Relaxed structures from a DFT study of an O vacancy near the interface of nitrided SiO2 on Si0.75Ge0.25(110) strained to Si

They can include metastable forms and reference structures, such as a clean host or a free molecule. Learned potentials proposed many of the starting structures, and made any amorphous part.

A periodic cell (Ge48H8N16O135Si262), relaxed in HSE06:
469
Lattice="10.8886 11.5491 0 -10.8886 11.5491 0 -0.7137 -0.4219 31.6983" pbc="T T T"
Si 1.358 7.776 0.523
Si 1.352 19.326 0.523
Si 2.522 5.642 0.688
Si 2.519 17.193 0.688
Si -2.923 5.506 0.929
Si -4.189 7.488 0.915
Si 6.697 7.487 0.92
Si -8.072 9.542 0.89
Si 2.821 9.542 0.885
Si -4.338 11.328 0.939
Si 6.548 11.326 0.933
Si -3.136 13.314 0.876
Si 7.751 13.311 0.868
Si -2.925 17.055 0.933
Si -2.917 9.446 1.039
Si 7.967 9.446 1.044
Si -9.643 11.349 1.004
Si 1.25 11.349 1.004
Si 1.068 3.857 1.102
Si -8.546 13.437 1.078
Si 2.345 13.438 1.078
Si 1.069 15.406 1.108
Si -4.375 15.242 1.159
Si 6.516 15.242 1.156
Ge -0.087 7.605 2.62
Ge -0.092 19.155 2.622
Si -1.58 1.778 2.717
Si -1.579 13.328 2.723
Si 3.78 17.271 2.746
Si -1.568 5.694 2.832
Si 3.779 5.721 2.752
Si -1.571 17.242 2.836
Ge -5.579 7.535 2.87
Ge 5.309 7.534 2.875
Si -6.93 9.497 2.903
Si -1.533 9.511 2.91
Si 3.961 9.497 2.9
Si -5.665 11.426 2.883
Si -0.17 11.421 2.896
Si 5.224 11.427 2.881
Si 10.716 11.42 2.897
Si -7.104 13.291 2.938
Si 3.786 13.292 2.937
Si -1.537 21.06 2.914
Si -0.297 3.753 2.953
Ge -5.789 15.292 3.015
Si -0.297 15.302 2.957
Ge 5.101 15.292 3.011
Si 2.498 5.674 4.734
Si 1.134 7.566 4.731
Si -2.943 13.356 4.687
Si 7.947 13.357 4.683
Si 2.497 17.223 4.725
Si 1.132 19.115 4.732
Si 1.143 3.757 4.804
Si -2.902 5.682 4.786
Ge -8.373 9.495 4.808
Ge 2.517 9.496 4.806
Si -4.303 11.459 4.794
Si 6.586 11.46 4.792
Si -4.265 15.302 4.846
Si 1.142 15.307 4.807
Si 6.626 15.302 4.841
Si -2.905 17.231 4.791
Si -4.283 7.553 4.862
Si 6.603 7.552 4.868
Ge -2.917 9.505 4.853
Ge 7.968 9.504 4.858
Si -9.8 11.408 4.862
Si 1.089 11.409 4.861
Ge -8.423 13.332 4.892
Ge 2.466 13.333 4.891
Ge -1.608 1.786 6.69
Si -1.565 5.697 6.715
Si 3.884 5.657 6.678
Si -0.205 7.598 6.696
Ge -1.611 13.336 6.694
Si -1.569 17.246 6.721
Si 3.886 17.207 6.661
Si -0.209 19.147 6.698
Ge -0.189 3.76 6.769
Si -5.656 7.582 6.761
Si 5.232 7.581 6.768
Si -6.989 9.508 6.769
Si -1.573 9.494 6.817
Si 3.9 9.51 6.767
Si -5.608 11.409 6.765
Si -0.232 11.395 6.775
Si 5.281 11.411 6.763
Si 10.656 11.394 6.777
Ge -6.978 13.363 6.841
Ge 3.911 13.364 6.838
Si -5.606 15.315 6.769
Ge -0.192 15.309 6.772
Si 5.285 15.315 6.762
Si -1.576 21.043 6.822
Si 1.141 7.614 8.643
Ge 2.521 17.216 8.641
Si 1.137 19.162 8.645
Si 1.158 3.715 8.734
Ge -2.934 5.676 8.671
Ge 2.523 5.667 8.667
Si -4.325 7.614 8.707
Si 6.561 7.613 8.716
Si -8.349 9.488 8.69
Si -2.928 9.504 8.737
Si 2.54 9.49 8.687
Si 7.957 9.503 8.743
Ge -9.739 11.429 8.723
Si -4.278 11.422 8.707
Ge 1.151 11.432 8.72
Si 6.612 11.424 8.706
Si -2.95 13.351 8.689
Si 7.943 13.35 8.684
Si -4.296 15.269 8.699
Si 1.155 15.264 8.736
Si 6.597 15.269 8.69
Ge -2.937 17.225 8.679
Si -8.369 13.375 8.779
Si 2.52 13.378 8.775
Si -1.582 1.799 10.614
Si -0.186 3.689 10.646
Si 3.876 5.699 10.642
Si -5.657 7.598 10.641
Si -0.168 7.638 10.615
Si -7.05 9.473 10.648
Si 3.84 9.477 10.645
Si -1.59 13.35 10.621
Si -0.191 15.238 10.65
Ge 5.228 15.29 10.642
Si 3.879 17.248 10.601
Si -0.172 19.188 10.62
Si -0.228 -0.119 10.678
Ge -1.52 5.671 10.653
Si 5.229 7.598 10.653
Si -1.568 9.515 10.659
Ge -5.668 11.42 10.678
Si -0.229 11.436 10.674
Ge 5.223 11.424 10.676
Si -7.059 13.357 10.715
Si 3.832 13.361 10.708
Ge -5.666 15.289 10.653
Ge -1.523 17.22 10.663
Si -1.575 21.062 10.669
Si -2.954 13.353 12.543
Si 7.95 13.352 12.537
Ge 2.477 17.229 12.53
Si 1.146 3.696 12.575
Ge -2.951 5.671 12.631
Ge 2.486 5.68 12.594
Si -4.339 7.606 12.581
Si 1.119 7.638 12.584
Si 6.54 7.599 12.598
Si -8.369 9.519 12.593
Ge -2.924 9.516 12.641
Si 2.517 9.523 12.585
Si -9.732 11.423 12.585
Si 1.159 11.433 12.578
Si 1.136 15.245 12.582
Si 6.597 15.246 12.586
Si -4.303 15.252 12.6
Ge -2.954 17.22 12.643
Si 1.112 19.19 12.591
Ge 7.954 9.512 12.654
Si -4.306 11.46 12.659
Si 6.586 11.464 12.657
Si -8.373 13.333 12.664
Si 2.516 13.34 12.656
Ge -1.596 1.813 14.505
Si -0.223 3.761 14.462
Si -0.215 7.598 14.528
Si 5.244 7.642 14.542
Si -5.638 7.655 14.52
Si -6.995 9.567 14.513
Si 3.899 9.563 14.497
Ge -1.628 13.367 14.52
Si -5.67 15.229 14.495
Si 5.226 15.22 14.475
Si -0.248 15.303 14.471
Ge 3.926 17.21 14.487
Si -0.23 19.151 14.539
Si -1.55 5.675 14.563
Ge 3.903 5.659 14.601
Si -1.572 9.496 14.623
Ge -11.078 11.392 14.559
Si -5.604 11.44 14.641
Ge -0.188 11.415 14.55
Si 5.285 11.437 14.634
Si -7.028 13.32 14.621
Si 3.86 13.317 14.613
Si -1.562 17.226 14.582
Si -1.601 21.034 14.649
Si 1.121 3.742 16.349
Si 1.103 15.282 16.35
Ge 1.286 7.629 16.392
Si -4.232 7.678 16.403
Si -8.306 9.607 16.449
Si 2.587 9.611 16.423
Si 6.525 15.244 16.39
Si -4.396 15.272 16.424
Si 2.492 17.152 16.366
Ge 1.274 19.178 16.401
Ge -2.999 5.654 16.482
Si 6.602 7.648 16.456
Ge 7.914 13.335 16.514
Si -8.464 13.373 16.514
Ge -2.995 13.362 16.549
Si 2.422 13.374 16.504
Ge -2.996 17.204 16.517
Si 2.515 5.611 16.553
Si -2.821 9.53 16.62
Si -9.779 11.428 16.559
Si 1.109 11.428 16.551
Si 8.036 9.5 16.662
Si -4.313 11.358 16.666
Si 6.573 11.351 16.659
Si -0.203 3.77 18.241
Si -5.673 7.579 18.197
Si 3.918 17.204 18.172
Si -1.459 5.716 18.277
Si -0.025 7.529 18.331
Si 5.168 7.543 18.286
Si -5.715 15.32 18.341
Si -0.162 15.331 18.295
Si 5.202 15.276 18.292
Si -1.449 17.263 18.32
Si -1.568 1.865 18.425
Si -7.085 9.4 18.447
Si 3.794 9.412 18.42
Si 3.739 13.344 18.44
Si -7.137 13.355 18.445
Si -1.549 13.428 18.437
Si -0.007 19.069 18.37
Si -0.241 -0.052 18.529
Si 3.798 5.663 18.532
Si -5.814 11.46 18.549
Si -0.246 11.492 18.52
Si 5.069 11.461 18.537
Si -1.419 9.404 18.581
Si -1.4 20.949 18.604
O 0.912 3.987 19.45
O -4.503 15.504 19.481
O 0.948 15.521 19.515
O 6.327 15.565 19.496
H -2.416 1.928 19.646
O -8.141 8.919 19.632
O 2.661 9.002 19.564
O 3.198 17.41 19.636
O -4.929 7.462 19.656
O 6.061 7.564 19.665
H -2.378 13.475 19.671
O -10.17 11.823 19.825
O 0.711 11.798 19.822
O -1.803 5.934 19.899
N 0.685 7.088 19.92
O -2.283 9.065 19.947
O -1.807 17.494 19.936
N 0.662 18.659 19.974
O -2.21 20.622 20.002
O -5.252 11.964 20.068
O 5.623 11.959 20.061
N -7.713 12.97 20.104
N 3.159 12.967 20.099
Si 1.852 8.117 20.671
Si 1.866 19.639 20.734
Si -9.211 12.624 20.842
Si 1.666 12.599 20.841
Si 3.525 5.725 20.945
Si -0.58 6.357 20.913
Si 4.62 12.846 21.03
Si -6.253 12.857 21.034
Si -0.581 17.902 20.958
Si 1.07 3.953 21.063
Si 1.062 15.469 21.137
Si -4.843 15.59 21.07
Si 6 15.597 21.091
Si -4.963 7.144 21.233
Si 5.997 7.162 21.224
Si 3.452 17.251 21.229
O -5.907 14.414 21.304
O 4.957 14.402 21.304
O 2.561 4.504 21.414
N -5.639 17.126 21.407
O 0.948 2.395 21.472
N -5.692 5.56 21.51
Si -2.345 8.477 21.462
O 0.921 13.897 21.497
Si -2.293 20.032 21.513
O 1.103 9.223 21.591
O 2.523 15.991 21.647
O 1.132 20.814 21.585
N 2.921 7.189 21.693
O -3.455 7.331 21.707
O -3.4 18.879 21.742
N -0.176 4.917 21.785
N -0.204 16.441 21.812
O -3.552 3.576 21.889
O -1.038 7.597 21.856
O -3.53 15.123 21.906
N 2.839 18.733 21.892
O -1.004 19.137 21.932
O -5.732 8.311 22.06
O 5.219 8.31 22.067
O 2.012 11.646 22.087
O -8.89 11.694 22.11
O -2.588 9.774 22.369
O 8.329 9.777 22.415
O -6.194 12.233 22.516
O 4.689 12.223 22.512
O -2.629 12.47 22.522
O 8.259 12.478 22.523
Si -9.159 10.241 22.717
Si 1.733 10.202 22.707
Si 3.852 8.099 22.89
Si -3.067 2.45 22.975
Si -7.06 8.149 22.968
Si -3.062 13.987 22.991
O 3.108 9.5 23.186
O -7.781 9.567 23.234
Si -0.848 4.527 23.343
Si -2.822 11.04 23.318
Si 8.069 11.057 23.339
Si -0.864 16.062 23.374
O -1.691 3.13 23.524
O -1.692 14.657 23.562
O -1.869 5.681 23.831
O -10.195 10.415 23.91
O 0.729 10.393 23.922
O -4.324 11.064 23.934
O 6.561 11.077 23.938
Si -5.351 12.323 23.895
Si 5.533 12.333 23.89
O -4.383 13.668 23.936
O 6.501 13.68 23.923
O -1.893 17.207 23.861
O 0.498 4.482 24.255
O 0.486 16.028 24.278
O 4.231 7.511 24.358
O -6.623 7.6 24.431
O -1.787 10.866 24.535
O 9.086 10.91 24.573
O -4.122 6.832 24.727
O -4.137 18.381 24.718
Si -2.71 6.144 25.143
Si -0.309 10.605 25.11
O -6.442 12.227 25.098
O 4.439 12.25 25.091
Si -0.317 22.176 25.119
Si -2.728 17.705 25.161
Si 5.318 6.982 25.448
Si -5.541 7.001 25.483
Si 0.932 5.167 25.645
O 0.798 6.8 25.625
O 0.788 18.366 25.625
Si 0.927 16.734 25.654
O 4.802 5.542 25.909
O -6.091 5.561 25.908
O -1.834 7.267 25.899
O -1.845 18.843 25.888
O 0.084 0.395 25.973
H -2.989 4.991 26.007
O -0.212 9.283 26.044
O 0.07 11.931 25.961
O -0.215 20.849 26.046
O 2.396 4.619 26.063
O 2.393 16.189 26.067
H -3.008 16.577 26.058
Si -0.362 7.705 26.366
Si -0.373 19.271 26.363
O -5.876 10.144 26.534
O 5.022 10.173 26.518
Si -6.726 11.492 26.515
Si 4.159 11.511 26.508
O -0.231 4.716 26.678
O -0.232 16.292 26.697
Si 3.829 4.699 26.845
Si 3.828 16.267 26.846
O -5.319 7.759 26.908
O 5.516 7.775 26.861
O -8.247 11.052 26.922
O 2.643 11.058 26.916
O -6.218 14.877 27.071
O 4.671 14.896 27.071
Si -0.412 12.334 27.449
Si -0.41 0.781 27.462
Si 5.631 9.189 27.628
O -1.896 11.69 27.603
O 8.995 11.68 27.601
O -0.428 2.358 27.726
Si -5.244 9.185 27.654
O -6.167 12.4 27.713
O 4.713 12.418 27.709
O -0.432 13.914 27.701
O -3.721 9.667 27.888
O 7.161 9.651 27.876
O -0.257 7.459 27.961
O -0.275 19.022 27.959
Si -0.178 3.911 28.061
Si -0.177 15.461 28.062
O 3.566 5.342 28.312
Si 1.926 10.73 28.348
Si -6.036 13.87 28.326
Si 4.852 13.886 28.323
O 3.562 16.903 28.316
Si -8.962 10.721 28.354
O -10.246 11.676 28.511
O 0.644 11.688 28.499
O -9.375 9.18 28.612
O 1.511 9.189 28.608
Si -2.664 10.661 28.582
Si 8.214 10.652 28.572
O 1.269 4.168 28.707
O 1.274 15.7 28.707
O -1.277 4.522 29.076
O -6.064 9.211 29.081
O 4.813 9.215 29.058
O -1.27 16.071 29.084
Si 0.709 7.887 29.177
O -4.685 13.837 29.213
O 6.204 13.848 29.208
Si 0.696 19.434 29.176
Si 2.319 5.22 29.348
O -1.526 9.737 29.254
O -7.246 14.272 29.299
O 3.644 14.283 29.299
Si 2.313 16.764 29.348
O -1.541 21.283 29.257
O 1.762 6.716 29.479
O 2.986 11.049 29.546
O 1.737 18.252 29.475
O -7.902 11.042 29.55
O -3.43 11.55 29.689
O 7.441 11.55 29.668
O -2.285 2.388 30.012
O -2.286 13.941 30.014
Si -3.624 13.075 30.2
Si 7.262 13.074 30.19
Si -6.872 9.998 30.266
Si 4.016 9.999 30.254
Si -1.751 3.839 30.459
Si -1.75 15.389 30.465
N -0.085 8.037 30.714
H -8.191 12.531 30.729
H 2.701 12.535 30.728
N -0.093 19.587 30.715
Si -1.199 9.347 30.78
Si -1.207 20.896 30.782
N 2.646 4.651 30.934
Si -7.461 14.654 30.852
Si 3.428 14.659 30.854
N 2.643 16.203 30.936
O -2.8 4.804 31.218
O -5.891 10.867 31.205
O 5.001 10.859 31.196
O -2.799 16.356 31.222
O -7.756 9.07 31.267
O 3.131 9.072 31.256
O -0.504 3.519 31.406
H -5.794 7.112 31.421
H 5.091 7.111 31.427
N -8.277 13.284 31.403
N 2.616 13.287 31.404
O -0.505 15.066 31.414
O -2.585 8.936 31.472
O -0.557 10.662 31.484
O -6.021 14.89 31.518
O 4.869 14.898 31.516
O -2.59 20.484 31.478
O -0.562 22.212 31.484
